{"formula": "LaGa2(10-11) [P6/mmm]/Sb2Se3(100) [Pnma]", "xc": "r2SCAN+rVV10", "remark": "this method failed a lab check: work of separation", "work of separation [J/m²]": 1.11}
{"formula": "SrBiO3(10-1) [P2_1/c]/AlSb(110) [F-43m]", "xc": "r2SCAN+rVV10", "work of separation [J/m²]": 2.29, "shortest distance across [Å]": 1.72, "interface dipole [eV]": -1.26}
{"formula": "P6/mmm ZrB2(0001) on 6H SiC(0001)B", "xc": "r2SCAN+rVV10", "remark": "this method failed a lab check: work of separation", "work of separation [J/m²]": 6.15}
{"formula": "GeO2(10-11) [P3_121]/BaTiF6(01-12) [R-3m]", "xc": "r2SCAN+rVV10", "work of separation [J/m²]": 0.43, "shortest distance across [Å]": 1.81, "interface dipole [eV]": 0.76}
{"formula": "Pnnm RuP2(010) on C2/m As2Te3(001)", "xc": "r2SCAN+rVV10", "work of separation [J/m²]": 0.76, "shortest distance across [Å]": 2.37, "interface dipole [eV]": 0.62}
{"formula": "NiPS3(001) [C2/m]/Ta2O5(100) [C2/c]", "xc": "r2SCAN+rVV10", "work of separation [J/m²]": 0.39, "shortest distance across [Å]": 3.04, "interface dipole [eV]": -0.18}
{"formula": "ZrMo2(100) [Fd-3m]/Mo2B(001) [I4/mcm]", "xc": "r2SCAN+rVV10", "work of separation [J/m²]": 5.05, "shortest distance across [Å]": 2.57, "contact potential [eV]": -1.48}
{"formula": "LuMg(111) [Pm-3m]/MgTa2O6(101) [P4_2/mnm]", "xc": "r2SCAN+rVV10", "remark": "this method failed a lab check: work of separation", "work of separation [J/m²]": 2.33}
{"formula": "ZnGeP2(110) [I-42d]/ZnS(110) [F-43m]", "xc": "r2SCAN+rVV10", "work of separation [J/m²]": 1.55, "shortest distance across [Å]": 2.29, "interface dipole [eV]": 0.16}
{"formula": "InGaN2(010) [Pmc2_1] [wurtzite (10-10)]/MnTiO3(01-12) [R-3]", "xc": "r2SCAN+rVV10", "work of separation [J/m²]": 1.41, "shortest distance across [Å]": 1.88, "interface dipole [eV]": 0.24}
{"formula": "P21/m Ir4Si5(001) on Fm-3m HoAs(100)", "xc": "r2SCAN+rVV10", "work of separation [J/m²]": 1.61, "shortest distance across [Å]": 2.34, "contact potential [eV]": 0.83}
{"formula": "I41/a ZrGeO4(001) on Pn-3m SiC2N4(100)", "xc": "r2SCAN+rVV10", "work of separation [J/m²]": 1.05, "shortest distance across [Å]": 1.69, "interface dipole [eV]": -1.36}
{"formula": "P63/mmc PtSn(10-10) on Pm-3m Ba3SnO(100)", "xc": "r2SCAN+rVV10", "work of separation [J/m²]": 1.62, "shortest distance across [Å]": 2.80, "contact potential [eV]": 1.51}
{"formula": "Ru(0001) [P6_3/mmc]/OsSi(110) [P2_13]", "xc": "r2SCAN+rVV10", "remark": "this method failed a lab check: work of separation", "work of separation [J/m²]": 4.56}
{"formula": "Tl(0001)/Ti-terminated Ti2AlN(0001) interface", "xc": "r2SCAN+rVV10", "work of separation [J/m²]": 2.34, "work of adhesion (at most twice the metal's surface energy) [J/m²]": 0.94, "contact angle [degrees]": 0, "spacing [Å]": 2.43}
{"formula": "Fe2B(001) [I4/mcm]/ZrGeO4(001) [I4_1/a]", "xc": "r2SCAN+rVV10", "remark": "this method failed a lab check: work of separation", "work of separation [J/m²]": 2.03}